Relaxed structures from a DFT study of H on N's site at the threading edge (a-type) dislocation in GaN (P63mc)

They can include metastable forms and reference structures, such as a clean host or a free molecule. Learned potentials proposed many of the starting structures, and made any amorphous part.

The defect in the dipole's cell (Ga340HN339), relaxed in r2SCAN:
680
Lattice="27.1075 0 -0.0001 1.6682 27.6389 -0.0003 0 0 10.3674" pbc="T T T"
Ga 19.419 0.176 0.003
Ga 22.771 0.164 0.008
Ga 26.177 0.323 0.009
Ga 16.014 0.37 0.002
Ga 2.483 0.518 0.006
Ga 12.62 0.566 0.001
Ga 5.883 0.688 0.003
Ga 9.242 0.712 0.002
Ga 21.113 2.887 0.001
Ga 24.429 2.923 0.002
Ga 0.692 3.065 0.003
Ga 4.109 3.266 0.002
Ga 7.571 3.465 0.001
Ga 3.349 8.694 -0.001
Ga 4.591 17.318 -0.001
Ga 2.968 20.027 0.006
Ga 6.077 20.14 0.003
Ga 12.338 20.118 -0.001
Ga 9.211 20.169 0.001
Ga 28.215 22.662 0.008
Ga 4.358 22.823 0.004
Ga 7.598 22.904 0.001
Ga 10.825 22.901 -0.001
Ga 22.737 24.996 0.02
Ga 26.237 25.204 0.021
Ga 19.246 25.252 0.003
Ga 2.543 25.418 0.008
Ga 15.859 25.449 0
Ga 5.906 25.574 0.004
Ga 9.222 25.637 0.002
Ga 12.526 25.592 0
Ga 25.032 22.418 0.131
Ga 24.204 19.361 0.158
N 21.165 8.385 1.946
N 24.299 8.395 1.946
N 18.045 8.467 1.946
N 27.415 8.501 1.945
N 14.961 8.62 1.943
N 3.352 8.715 1.94
N 11.953 8.837 1.93
N 6.187 9.122 1.896
N 9.138 9.214 1.882
N 19.667 11.222 1.937
N 22.722 11.16 1.935
N 25.779 11.229 1.935
N 1.679 11.433 1.936
N 16.641 11.379 1.938
N 13.65 11.581 1.934
N 4.611 11.753 1.924
N 10.714 11.848 1.918
N 7.65 11.923 1.917
N 24.242 13.943 1.919
N 21.22 13.968 1.925
N 18.225 14.139 1.932
N 27.233 14.15 1.931
N 15.239 14.343 1.935
N 3.084 14.441 1.933
N 12.256 14.55 1.932
N 6.118 14.62 1.931
N 9.202 14.653 1.93
N 22.76 16.676 1.906
N 25.704 16.825 1.92
N 19.801 16.872 1.918
N 16.823 17.103 1.933
N 1.54 17.15 1.933
N 4.576 17.334 1.938
N 13.812 17.282 1.937
N 7.659 17.412 1.939
N 10.752 17.393 1.938
N 21.524 19.557 1.894
N 18.52 19.835 1.931
N 26.923 19.833 1.937
N 2.925 20.027 1.948
N 15.448 20.008 1.941
N 6.063 20.14 1.948
N 12.344 20.123 1.945
N 9.209 20.171 1.946
N 20.5 22.477 1.937
N 17.261 22.67 1.948
N 22.767 0.14 1.977
N 19.419 0.151 1.974
N 16.014 0.337 1.966
N 26.177 0.294 1.972
N 2.481 0.483 1.969
N 12.621 0.535 1.965
N 5.881 0.665 1.971
N 9.24 0.691 1.971
N 17.799 2.934 1.964
N 21.111 2.869 1.965
N 24.426 2.899 1.967
N 0.693 3.036 1.966
N 14.433 3.099 1.963
N 4.108 3.232 1.97
N 11.025 3.301 1.967
N 7.569 3.454 1.982
N 19.51 5.634 1.957
N 22.758 5.609 1.957
N 16.247 5.736 1.958
N 26.029 5.667 1.96
N 2.247 5.816 1.964
N 12.93 5.911 1.96
N 5.66 6.083 1.975
N 9.514 6.192 1.97
N 24.927 22.406 2.006
N 28.196 22.634 1.965
N 4.352 22.805 1.958
N 14.044 22.812 1.952
N 7.596 22.891 1.956
N 10.824 22.892 1.954
N 22.732 24.973 1.995
N 19.243 25.219 1.969
N 26.238 25.187 1.981
N 2.543 25.384 1.969
N 15.857 25.422 1.961
N 5.904 25.55 1.965
N 9.221 25.618 1.964
N 12.525 25.572 1.962
Ga 22.978 18.487 2.501
Ga 25.516 18.671 2.511
Ga 19.445 2.01 2.593
Ga 22.769 1.997 2.596
Ga 26.141 2.132 2.597
Ga 16.079 2.176 2.593
Ga 2.437 2.318 2.599
Ga 12.687 2.375 2.595
Ga 5.869 2.518 2.601
Ga 9.272 2.55 2.599
Ga 21.127 4.715 2.592
Ga 24.404 4.743 2.593
Ga 17.855 4.78 2.59
Ga 0.617 4.87 2.595
Ga 14.543 4.936 2.59
Ga 4.003 5.063 2.601
Ga 11.152 5.14 2.594
Ga 7.542 5.311 2.637
Ga 19.58 7.476 2.591
Ga 22.735 7.45 2.591
Ga 25.893 7.504 2.593
Ga 1.913 7.638 2.595
Ga 16.447 7.576 2.59
Ga 13.359 7.731 2.59
Ga 4.951 7.849 2.597
Ga 10.368 7.941 2.588
Ga 21.178 10.22 2.589
Ga 24.271 10.228 2.589
Ga 18.107 10.306 2.589
Ga 27.344 10.336 2.591
Ga 15.076 10.463 2.588
Ga 3.252 10.552 2.589
Ga 12.086 10.672 2.584
Ga 6.173 10.922 2.589
Ga 9.168 10.991 2.584
Ga 22.727 12.981 2.583
Ga 19.676 13.051 2.584
Ga 25.791 13.052 2.584
Ga 16.669 13.221 2.584
Ga 1.689 13.269 2.586
Ga 13.681 13.423 2.584
Ga 4.648 13.568 2.589
Ga 7.668 13.719 2.588
Ga 10.704 13.654 2.587
Ga 24.271 15.741 2.576
Ga 21.231 15.782 2.58
Ga 18.242 15.973 2.58
Ga 27.263 15.98 2.585
Ga 15.26 16.186 2.584
Ga 3.109 16.27 2.587
Ga 6.136 16.437 2.59
Ga 12.253 16.374 2.588
Ga 9.202 16.469 2.589
Ga 19.915 18.679 2.571
Ga 16.92 18.943 2.581
Ga 1.436 18.98 2.588
Ga 13.862 19.115 2.586
Ga 4.526 19.16 2.59
Ga 7.644 19.238 2.59
Ga 10.764 19.22 2.589
Ga 18.774 21.661 2.585
Ga 26.589 21.661 2.588
Ga 15.605 21.838 2.586
Ga 2.762 21.855 2.589
Ga 5.996 21.97 2.591
Ga 9.21 22.002 2.59
Ga 12.412 21.956 2.588
Ga 24.56 24.168 2.601
Ga 20.902 24.283 2.598
Ga 17.487 24.493 2.589
Ga 27.996 24.46 2.592
Ga 4.261 24.636 2.593
Ga 14.153 24.646 2.588
Ga 7.576 24.727 2.592
Ga 10.861 24.729 2.59
Ga 22.762 26.866 2.597
Ga 26.175 27.019 2.595
Ga 19.337 27.057 2.594
Ga 2.483 27.216 2.597
Ga 15.939 27.255 2.592
Ga 5.882 27.39 2.596
Ga 12.567 27.415 2.592
Ga 9.232 27.464 2.594
Ga 7.69 8.425 2.716
Ga 21.712 21.252 2.703
N 22.794 18.434 4.429
N 17.858 4.795 4.549
N 14.552 4.954 4.549
N 19.584 7.475 4.538
N 22.735 7.452 4.539
N 25.888 7.507 4.538
N 1.899 7.634 4.534
N 16.458 7.569 4.535
N 13.384 7.716 4.528
N 4.926 7.828 4.526
N 10.41 7.911 4.515
N 7.702 8.135 4.513
N 21.178 10.211 4.531
N 24.275 10.221 4.531
N 18.102 10.29 4.53
N 27.352 10.324 4.531
N 15.073 10.442 4.529
N 3.266 10.534 4.528
N 12.082 10.652 4.523
N 6.193 10.875 4.508
N 9.159 10.953 4.499
N 19.665 13.03 4.522
N 22.731 12.972 4.521
N 25.804 13.041 4.522
N 1.71 13.249 4.526
N 16.655 13.196 4.526
N 13.667 13.399 4.527
N 4.67 13.541 4.521
N 10.693 13.631 4.518
N 7.673 13.697 4.516
N 24.28 15.744 4.509
N 21.21 15.752 4.509
N 18.223 15.945 4.518
N 27.284 15.961 4.521
N 3.13 16.246 4.526
N 15.246 16.161 4.528
N 6.147 16.419 4.527
N 12.242 16.355 4.528
N 9.2 16.454 4.527
N 19.858 18.662 4.497
N 25.675 18.663 4.458
N 16.9 18.924 4.526
N 1.491 18.967 4.528
N 4.547 19.149 4.535
N 13.852 19.101 4.533
N 7.65 19.231 4.536
N 10.762 19.212 4.535
N 21.949 21.29 4.536
N 18.823 21.657 4.542
N 15.618 21.838 4.544
N 2.768 21.859 4.55
N 5.997 21.976 4.547
N 9.212 22.007 4.545
N 12.416 21.957 4.544
N 19.444 2.034 4.559
N 22.773 2.024 4.561
N 16.08 2.203 4.555
N 26.144 2.168 4.558
N 2.44 2.355 4.561
N 12.688 2.403 4.559
N 5.873 2.544 4.569
N 9.272 2.571 4.568
N 21.128 4.729 4.55
N 24.404 4.763 4.551
N 0.614 4.896 4.553
N 4.002 5.093 4.562
N 11.16 5.163 4.558
N 7.557 5.324 4.593
N 26.634 21.646 4.552
N 20.915 24.302 4.566
N 24.55 24.267 4.571
N 17.497 24.509 4.555
N 27.999 24.496 4.564
N 4.263 24.661 4.557
N 7.578 24.744 4.554
N 10.863 24.743 4.552
N 14.157 24.661 4.552
N 22.761 26.898 4.574
N 19.339 27.087 4.56
N 26.179 27.071 4.563
N 2.487 27.255 4.561
N 15.94 27.283 4.556
N 5.886 27.419 4.561
N 12.567 27.438 4.558
N 9.234 27.485 4.56
Ga 21.419 19.556 5.139
Ga 19.417 0.182 5.187
Ga 22.771 0.174 5.192
Ga 26.184 0.336 5.193
Ga 16.015 0.368 5.186
Ga 2.484 0.519 5.19
Ga 12.621 0.564 5.185
Ga 5.883 0.688 5.187
Ga 9.242 0.711 5.185
Ga 21.112 2.89 5.184
Ga 24.43 2.927 5.186
Ga 17.798 2.957 5.182
Ga 0.694 3.07 5.186
Ga 14.435 3.127 5.181
Ga 4.11 3.267 5.186
Ga 11.026 3.334 5.18
Ga 7.571 3.465 5.185
Ga 19.512 5.643 5.179
Ga 22.758 5.62 5.181
Ga 16.252 5.744 5.176
Ga 26.026 5.681 5.18
Ga 2.241 5.831 5.177
Ga 12.938 5.92 5.169
Ga 5.663 6.104 5.173
Ga 9.505 6.229 5.165
Ga 21.165 8.381 5.18
Ga 24.298 8.392 5.181
Ga 18.046 8.456 5.179
Ga 27.413 8.493 5.183
Ga 14.967 8.601 5.178
Ga 3.349 8.697 5.183
Ga 11.966 8.813 5.175
Ga 6.228 9.066 5.165
Ga 9.12 9.16 5.155
Ga 19.66 11.204 5.178
Ga 22.724 11.151 5.179
Ga 25.787 11.219 5.18
Ga 1.693 11.414 5.18
Ga 16.633 11.357 5.177
Ga 13.644 11.557 5.176
Ga 4.637 11.724 5.176
Ga 10.7 11.82 5.173
Ga 7.657 11.898 5.173
Ga 21.211 13.943 5.176
Ga 24.251 13.939 5.178
Ga 18.209 14.112 5.174
Ga 27.252 14.131 5.178
Ga 15.225 14.317 5.176
Ga 3.109 14.417 5.179
Ga 12.242 14.527 5.178
Ga 6.132 14.602 5.179
Ga 9.199 14.637 5.178
Ga 22.742 16.654 5.161
Ga 19.778 16.848 5.17
Ga 25.722 16.822 5.168
Ga 1.566 17.131 5.183
Ga 16.808 17.079 5.175
Ga 4.589 17.319 5.183
Ga 13.8 17.263 5.179
Ga 7.663 17.402 5.182
Ga 10.747 17.38 5.181
Ga 18.487 19.822 5.171
Ga 27.016 19.833 5.189
Ga 2.959 20.026 5.186
Ga 15.438 19.996 5.178
Ga 6.073 20.139 5.184
Ga 12.34 20.117 5.182
Ga 9.21 20.169 5.183
Ga 20.577 22.464 5.168
Ga 17.286 22.672 5.175
Ga 28.213 22.668 5.203
Ga 4.353 22.823 5.188
Ga 14.052 22.82 5.181
Ga 7.597 22.903 5.185
Ga 10.827 22.901 5.183
Ga 22.738 25.021 5.207
Ga 19.252 25.247 5.189
Ga 26.255 25.252 5.213
Ga 2.545 25.421 5.193
Ga 15.863 25.445 5.184
Ga 5.906 25.574 5.187
Ga 9.223 25.636 5.185
Ga 12.527 25.59 5.183
Ga 25.11 22.585 5.313
Ga 24.163 19.294 5.354
N 16.015 0.336 7.15
N 12.621 0.535 7.149
N 17.8 2.934 7.148
N 21.111 2.87 7.148
N 14.433 3.099 7.146
N 19.51 5.635 7.14
N 22.758 5.61 7.141
N 16.247 5.735 7.141
N 26.029 5.668 7.143
N 2.247 5.817 7.147
N 12.93 5.91 7.144
N 21.165 8.386 7.129
N 24.299 8.396 7.13
N 18.044 8.465 7.129
N 27.414 8.503 7.129
N 14.96 8.618 7.126
N 3.352 8.715 7.123
N 11.952 8.836 7.114
N 6.188 9.122 7.079
N 9.137 9.213 7.066
N 19.665 11.218 7.12
N 22.723 11.164 7.119
N 25.778 11.234 7.119
N 1.679 11.434 7.12
N 16.639 11.375 7.121
N 13.649 11.58 7.118
N 4.612 11.752 7.108
N 10.713 11.848 7.102
N 7.65 11.922 7.1
N 21.214 13.959 7.107
N 24.241 13.96 7.107
N 18.217 14.128 7.115
N 27.233 14.154 7.113
N 15.235 14.34 7.119
N 3.087 14.438 7.116
N 12.254 14.549 7.115
N 6.119 14.618 7.114
N 9.202 14.652 7.114
N 22.737 16.683 7.086
N 19.774 16.854 7.103
N 25.708 16.863 7.101
N 1.553 17.148 7.12
N 16.81 17.1 7.118
N 4.582 17.333 7.122
N 13.806 17.282 7.12
N 7.662 17.412 7.122
N 10.751 17.393 7.122
N 21.365 19.511 7.059
N 24.147 19.57 7.143
N 18.456 19.84 7.114
N 27.039 19.846 7.12
N 2.973 20.035 7.126
N 15.423 20.011 7.122
N 6.079 20.143 7.129
N 12.336 20.125 7.127
N 9.212 20.172 7.129
N 20.503 22.473 7.111
N 25.001 22.469 7.134
N 28.215 22.645 7.148
N 17.258 22.673 7.128
N 4.361 22.81 7.141
N 14.042 22.815 7.134
N 7.6 22.894 7.139
N 10.825 22.894 7.137
N 15.857 25.422 7.144
N 5.906 25.553 7.148
N 9.221 25.62 7.147
N 12.525 25.573 7.145
N 22.767 0.143 7.16
N 19.419 0.151 7.158
N 26.181 0.302 7.156
N 2.483 0.486 7.152
N 5.882 0.666 7.155
N 9.24 0.692 7.154
N 24.427 2.901 7.15
N 0.694 3.039 7.15
N 4.109 3.234 7.153
N 11.025 3.301 7.151
N 7.57 3.454 7.165
N 5.661 6.083 7.159
N 9.513 6.192 7.153
N 22.736 24.974 7.181
N 19.245 25.216 7.153
N 26.247 25.208 7.173
N 2.547 25.39 7.152
Ga 19.445 2.011 7.778
Ga 22.769 1.999 7.78
Ga 26.142 2.136 7.782
Ga 16.079 2.175 7.777
Ga 2.438 2.32 7.783
Ga 12.687 2.375 7.778
Ga 5.87 2.519 7.785
Ga 9.272 2.55 7.782
Ga 21.127 4.716 7.776
Ga 24.404 4.745 7.777
Ga 17.855 4.78 7.774
Ga 0.617 4.871 7.779
Ga 14.543 4.935 7.773
Ga 4.003 5.064 7.785
Ga 11.152 5.14 7.777
Ga 7.543 5.311 7.821
Ga 19.58 7.477 7.774
Ga 22.736 7.451 7.775
Ga 25.893 7.506 7.776
Ga 1.912 7.64 7.779
Ga 16.447 7.575 7.774
Ga 13.358 7.73 7.774
Ga 4.951 7.85 7.781
Ga 10.368 7.94 7.772
Ga 21.179 10.221 7.772
Ga 24.271 10.23 7.773
Ga 18.106 10.304 7.773
Ga 27.343 10.339 7.774
Ga 15.075 10.461 7.772
Ga 3.252 10.553 7.773
Ga 12.085 10.671 7.768
Ga 6.173 10.92 7.772
Ga 9.168 10.99 7.767
Ga 19.672 13.045 7.768
Ga 22.728 12.987 7.766
Ga 25.789 13.06 7.768
Ga 16.664 13.215 7.769
Ga 1.688 13.27 7.769
Ga 13.679 13.421 7.768
Ga 4.65 13.566 7.773
Ga 7.668 13.718 7.772
Ga 10.703 13.653 7.771
Ga 21.215 15.769 7.758
Ga 24.269 15.773 7.752
Ga 18.223 15.958 7.765
Ga 27.262 15.984 7.761
Ga 15.251 16.182 7.768
Ga 3.117 16.264 7.773
Ga 6.14 16.434 7.774
Ga 12.249 16.372 7.771
Ga 9.202 16.468 7.773
Ga 22.791 18.469 7.782
Ga 19.821 18.663 7.764
Ga 25.663 18.697 7.788
Ga 16.881 18.942 7.767
Ga 1.505 18.983 7.773
Ga 13.848 19.115 7.771
Ga 4.552 19.16 7.776
Ga 7.652 19.238 7.774
Ga 10.762 19.22 7.773
Ga 21.693 21.19 7.847
Ga 26.611 21.648 7.768
Ga 18.769 21.658 7.767
Ga 15.602 21.839 7.766
Ga 2.775 21.857 7.774
Ga 6.001 21.971 7.774
Ga 9.212 22.003 7.773
Ga 12.411 21.957 7.77
Ga 24.562 24.178 7.804
Ga 20.904 24.27 7.785
Ga 17.486 24.493 7.772
Ga 28 24.465 7.779
Ga 4.264 24.639 7.777
Ga 14.152 24.647 7.772
Ga 7.578 24.729 7.776
Ga 10.861 24.73 7.774
Ga 22.762 26.867 7.784
Ga 26.178 27.031 7.788
Ga 19.338 27.054 7.777
Ga 2.485 27.22 7.782
Ga 15.939 27.256 7.776
Ga 5.883 27.392 7.779
Ga 12.567 27.416 7.776
Ga 9.232 27.465 7.778
Ga 7.69 8.424 7.899
N 19.445 2.03 9.743
N 22.773 2.018 9.745
N 16.079 2.204 9.739
N 26.141 2.159 9.744
N 2.439 2.354 9.745
N 12.687 2.404 9.742
N 21.129 4.727 9.734
N 17.859 4.794 9.733
N 24.404 4.76 9.735
N 0.613 4.892 9.737
N 14.552 4.954 9.733
N 4.002 5.092 9.746
N 11.159 5.163 9.741
N 19.584 7.474 9.722
N 22.735 7.45 9.723
N 25.888 7.505 9.722
N 1.9 7.632 9.718
N 16.458 7.568 9.719
N 13.384 7.716 9.712
N 4.927 7.827 9.71
N 10.411 7.911 9.699
N 7.702 8.135 9.697
N 21.178 10.209 9.714
N 24.275 10.219 9.714
N 18.102 10.289 9.714
N 27.353 10.321 9.714
N 15.072 10.441 9.713
N 3.268 10.53 9.712
N 12.082 10.652 9.707
N 6.194 10.874 9.692
N 9.159 10.953 9.683
N 19.663 13.027 9.707
N 22.729 12.968 9.704
N 25.807 13.035 9.705
N 1.716 13.241 9.709
N 16.654 13.194 9.71
N 13.667 13.399 9.711
N 4.672 13.539 9.705
N 10.693 13.631 9.702
N 7.674 13.696 9.7
N 21.209 15.745 9.689
N 24.281 15.733 9.683
N 18.221 15.941 9.705
N 27.296 15.94 9.697
N 3.134 16.242 9.711
N 15.244 16.16 9.712
N 6.149 16.418 9.711
N 12.241 16.354 9.712
N 9.2 16.453 9.711
N 22.791 18.419 9.706
N 25.723 18.601 9.72
N 19.849 18.656 9.698
N 16.892 18.922 9.714
N 1.514 18.961 9.718
N 4.555 19.148 9.722
N 13.849 19.101 9.718
N 7.652 19.231 9.721
N 10.761 19.211 9.72
N 21.804 21.287 9.668
N 26.681 21.644 9.732
N 18.774 21.662 9.725
N 15.602 21.838 9.725
N 2.783 21.858 9.735
N 6.002 21.976 9.731
N 9.211 22.007 9.729
N 12.411 21.957 9.727
N 17.489 24.513 9.739
N 28.003 24.493 9.749
N 4.265 24.661 9.741
N 7.579 24.745 9.738
N 10.862 24.744 9.736
N 14.154 24.663 9.736
N 19.336 27.089 9.743
N 2.487 27.254 9.746
N 15.939 27.286 9.74
N 5.886 27.419 9.745
N 12.566 27.439 9.742
N 9.234 27.486 9.744
N 5.872 2.544 9.753
N 9.272 2.571 9.752
N 7.557 5.324 9.776
N 24.542 24.188 9.777
N 20.899 24.303 9.753
N 22.763 26.883 9.759
N 26.172 27.046 9.755
Ga 9.505 6.229 10.349
Ga 6.228 9.065 10.349
Ga 9.12 9.16 10.339
Ga 21.413 19.572 10.326
H 24.098 20.94 10.283
Ga 20.522 22.466 10.338
Ga 17.799 2.955 10.366
Ga 14.435 3.127 10.365
Ga 11.026 3.335 10.364
Ga 19.512 5.641 10.363
Ga 22.758 5.618 10.365
Ga 16.252 5.743 10.359
Ga 26.026 5.679 10.364
Ga 2.24 5.829 10.361
Ga 12.937 5.92 10.353
Ga 5.663 6.103 10.356
Ga 21.165 8.38 10.364
Ga 24.298 8.389 10.365
Ga 18.046 8.455 10.363
Ga 27.413 8.491 10.366
Ga 14.967 8.601 10.362
Ga 11.966 8.813 10.359
Ga 22.724 11.148 10.362
Ga 19.66 11.203 10.362
Ga 25.788 11.214 10.363
Ga 1.695 11.409 10.363
Ga 16.633 11.356 10.362
Ga 13.644 11.557 10.36
Ga 4.638 11.723 10.359
Ga 10.7 11.82 10.357
Ga 7.657 11.897 10.357
Ga 21.21 13.94 10.359
Ga 24.252 13.931 10.355
Ga 18.209 14.11 10.359
Ga 27.258 14.12 10.361
Ga 15.224 14.316 10.36
Ga 3.11 14.414 10.362
Ga 12.242 14.527 10.362
Ga 6.133 14.601 10.363
Ga 9.199 14.636 10.362
Ga 22.746 16.635 10.357
Ga 19.781 16.842 10.352
Ga 25.732 16.784 10.359
Ga 1.565 17.124 10.362
Ga 16.807 17.077 10.358
Ga 13.8 17.262 10.364
Ga 7.664 17.402 10.366
Ga 10.747 17.38 10.365
Ga 18.481 19.826 10.352
Ga 27.037 19.833 10.364
Ga 15.434 19.998 10.364
Ga 17.26 22.677 10.359
Ga 14.043 22.821 10.364
